DFT results

With PBEsol on HSE06 geometries, we obtain for In on Si's site next to Sn on Si's site in diamond cubic Si in Fd-3m (charge 0, spin 1/2, about C3v symmetry, nucleus: Si with 4 Si at 2.35 to 2.36 Å, 5.86 Å from the atom with the most spin, mean of 3 alike) a net spin on the atom (in its Voronoi cell) of 0.014 electrons.
With r²SCAN on HSE06 geometries, we obtain for As on Si's site next to a vacancy of C in 4H-SiC in P63mc (4H polytype, charge +2, spin 1/2, on the hexagonal site of C and the hexagonal site of Si, about C3v symmetry, nucleus: C with 4 Si at 1.88 to 1.89 Å, 4.78 Å from the atom with the most spin, mean of 3 alike) a net spin on the atom (in its Voronoi cell) of 0.012 electrons.
Calculations on the (B_{Si}–O_{N}) defect complex in β-N4Si3 in P6_3/m (charge -1, spin 1/2, on the N site with 3 Si at a mean 1.74 Å, about C1 symmetry, nucleus: Si with 4 N at 1.71 to 1.74 Å, 4.56 Å from the atom with the most spin) with DD-PBE0 on HSE06 geometries (remark: this charge is never the stable one) yield a net spin on the atom (in its Voronoi cell) of 0.013 electrons.
With r²SCAN on HSE06 geometries, we obtain for B on Si's site next to a vacancy of N in Si2N2O in Cmc21 (charge -1, spin 1/2, about C1 symmetry, nucleus: Si with 1 O at 1.62 Å and 3 N at 1.73 to 1.74 Å, 2.91 Å from the atom with the most spin) (remark: this charge is never the stable one) a net spin on the atom (in its Voronoi cell) of 0.009 electrons.
With PBEsol on HSE06 geometries, we obtain for a vacancy of O next to a vacancy of O in alpha-quartz SiO2 in P3221 (charge +1, spin 1/2, about C1 symmetry, nucleus: Si with 4 O at 1.58 to 1.81 Å, part of the defect, 4.85 Å from the atom with the most spin) (remark: this charge is never the stable one) a net spin on the atom (in its Voronoi cell) of 0.001 electrons.
Calculations on Ga_{Sn} in rutile O2Sn in P4_2/mnm (charge 0, spin 1/2, about C2v symmetry, nucleus: Sn with 6 O at 2.05 to 2.09 Å, 4.84 Å from the atom with the most spin, mean of 4 alike) with DD-PBE0 on HSE06 geometries yield a net spin on the atom (in its Voronoi cell) of 0.000 electrons.
Calculations on the (Al_{Hf}–V_{O}) defect complex in monoclinic HfO2 (charge +2, spin 1/2, on the O site with 3 Hf at a mean 2.08 Å, about C1 symmetry, nucleus: Hf with 6 O at 2.02 to 2.18 Å, 2.13 Å from the atom with the most spin) with HSE yield a net spin on the atom (in its Voronoi cell) of -0.014 electrons, a net s spin on the atom (in its PAW sphere) of -0.001 electrons, a net p spin on the atom (in its PAW sphere) of -0.001 electrons and a net d spin on the atom (in its PAW sphere) of -0.014 electrons.
With HSE, we obtain for F_{O} in monoclinic O2Zr in P2_1/c (charge 0, spin 1/2, on the O site with 3 Zr at a mean 2.09 Å, about C1 symmetry, nucleus: Zr with 7 O at 2.03 to 2.29 Å, 3.95 Å from the atom with the most spin) a net spin on the atom (in its Voronoi cell) of 0.026 electrons, a net s spin on the atom (in its PAW sphere) of 0.002 electrons and a net d spin on the atom (in its PAW sphere) of 0.020 electrons.
With HSE, we obtain for the (O_{As}–V_{Ga}) defect complex in AsGa (charge 0, spin 1, about Cs symmetry, nucleus: Ga with 4 As at 2.44 to 2.47 Å, 2.44 Å from the atom with the most spin, mean of 2 alike) a net spin on the atom (in its Voronoi cell) of 0.010 electrons, a net s spin on the atom (in its PAW sphere) of -0.003 electrons, a net p spin on the atom (in its PAW sphere) of 0.002 electrons and a net d spin on the atom (in its PAW sphere) of 0.007 electrons.
Calculations on the (C_{Si}–V_{Si}) defect complex in zinc-blende GeSi in F-43m (an ordered alloy, charge +1, spin 1/2, about Cs symmetry, nucleus: Si with 4 Ge at 2.40 to 2.42 Å, 6.33 Å from the atom with the most spin) with DD-PBE0 on HSE06 geometries (remark: sensitive to the k-mesh) yield a net spin on the atom (in its Voronoi cell) of 0.031 electrons.
Calculations on Fe_{Ga} in GaInO4Zn in P2/m (Ga and Zn ordered in rows, charge +1, spin 2, about Cs symmetry, nucleus: Zn with 4 O at 1.97 to 2.00 Å, 3.33 Å from the atom with the most spin, mean of 2 alike) with r²SCAN on HSE06 geometries yield a net spin on the atom (in its Voronoi cell) of 0.010 electrons.
With PBEsol on HSE06 geometries, we obtain for H_{i} in alpha-quartz GeO2 in P3_121 (charge 0, spin 1/2, about C1 symmetry, nucleus: Ge with 3 O at 1.78 to 1.82 Å, with the most spin) (remark: this charge is never the stable one) a net spin on the atom (in its Voronoi cell) of 0.376 electrons.
Calculations on F_{O} in rutile (O2Ti) (charge 0, spin 1/2, about Cs symmetry, nucleus: Ti with 5 O at 1.98 to 2.04 Å and 1 F at 2.08 Å, with the most spin) with r²SCAN on HSE06 geometries yield a net spin on the atom (in its Voronoi cell) of 0.553 electrons.
Calculations on interstitial Ge in diamond-cubic Ge in Fd-3m (at the measured lattice, charge +1, spin 1/2, about Cs symmetry, nucleus: Ge with 4 Ge at 2.41 to 2.55 Å, part of the defect and with the most spin) with HSE (remark: this charge is never the stable one) yield a net spin on the atom (in its Voronoi cell) of 0.393 electrons, a net s spin on the atom (in its PAW sphere) of 0.025 electrons, a net p spin on the atom (in its PAW sphere) of 0.194 electrons and a net d spin on the atom (in its PAW sphere) of 0.003 electrons.
Calculations on W_{Ga} in monoclinic Ga2O3 (charge +2, spin 1/2, on the Ga site with 6 O at a mean 2.00 Å, about Cs symmetry, nucleus: W with 6 O at 1.91 to 2.07 Å, part of the defect and with the most spin) with DD-PBE0 on HSE06 geometries yield a net spin on the atom (in its Voronoi cell) of 0.761 electrons.
Calculations on B_{Si} in hafnon (HfO4Si) (charge 0, spin 1/2, about Cs symmetry, nucleus: Si with 4 O at 1.62 to 1.63 Å, 3.2 Å from the atom with the most spin) with r²SCAN on HSE06 geometries yield a net spin on the atom (in its Voronoi cell) of -0.001 electrons.
With HSE, we obtain for Co_{In} in cubic In2O3 (charge +1, spin 1/2, on the In site with 6 O at a mean 2.18 Å, about S6 symmetry, nucleus: Co with 6 O at 1.94 Å, part of the defect and with the most spin) a net spin on the atom (in its Voronoi cell) of 1.334 electrons, a net s spin on the atom (in its PAW sphere) of 0.012 electrons, a net p spin on the atom (in its PAW sphere) of 0.022 electrons and a net d spin on the atom (in its PAW sphere) of 1.294 electrons.
With r²SCAN on HSE06 geometries, we obtain for the (V_{O}–V_{O}) defect complex in C-type O3Y2 (charge +1, spin 1/2, about C2 symmetry, nucleus: Y with 5 O at 2.18 to 2.30 Å, 3.62 Å from the atom with the most spin, mean of 2 alike) a net spin on the atom (in its Voronoi cell) of 0.137 electrons.
With HSE, we obtain for a vacancy of O next to a vacancy of O in HfZrO4 in Pc (polar orthorhombic phase, Hf and Zr in alternate (001) planes, charge -1, spin 1/2, on the O site with 2 Hf and 2 Zr at a mean 2.19 Å and the O site with 2 Hf and 2 Zr at a mean 2.19 Å, about C1 symmetry, nucleus: Zr with 6 O at 2.09 to 2.33 Å, 3.44 Å from the atom with the most spin) (remark: this charge is never the stable one) a net spin on the atom (in its Voronoi cell) of 0.051 electrons, a net s spin on the atom (in its PAW sphere) of 0.002 electrons and a net d spin on the atom (in its PAW sphere) of 0.027 electrons.